Simulation summary

metathesis reaction Ta(CH₃)₂Cl₃ + Al(CH₃)₃ → Ta(CH₃)₃Cl₂ + Al(CH₃)₂Cl in the gas phase / ωB97X-D3(BJ) / first reactant's reacting Ta–Cl bond length 2.28 Å / MBO of the reacting Ta–Cl bond in reactant 1 1.16 / Ta Hirshfeld charge (first reactant) 0.65 e / r(Al-C) for the reacting bond of reactant 2 1.96 Å / second-reactant Mayer bond order for the Al–C bond that undergoes reaction 1.05 / Al Hirshfeld charge (reactant 2) 0.59 e